Calculated properties

With r2SCAN+rVV10, we obtain for antipolar orthorhombic Pbca HfO2 with cation fractions of 6.25% yttrium and 6.25% niobium (polar-phase (001) in-plane lattice, ε∥ = 0%, this phase in its lowest-energy epitaxial orientation, single quasirandom Hf28Y2Nb2O64 supercell) an effective coordination of O atoms of 3.4 and an average first-shell bond length of O of 2.130 Å.

Calculations on layered hexagonal (held flat) Zn0.67Mg0.33O with Sr on 4.17% of the cation sites (stress-free, one quasi-random Zn30Mg16Sr2O48 cell) with r2SCAN+rVV10 yield an effective coordination of O atoms of 4.5 and an average first-shell bond length of O of 2.042 Å.

Calculations on antipolar orthorhombic Pbca HfO2 with cation fractions of 6.25% yttrium and 3.12% tungsten (zero external stress, random alloy modelled by one Hf29Y2WO64 SQS) with r2SCAN+rVV10 yield an effective coordination of O atoms of 3.4 and an average first-shell bond length of O of 2.128 Å.

With r2SCAN+rVV10, we obtain for polar Pca2₁ HfO2 with cation-site fractions of 6.25% Sc and 6.25% V (zero external stress, random alloy modelled by one Hf28Sc2V2O64 SQS) an effective coordination of O atoms of 3.2 and an average first-shell bond length of O of 2.094 Å.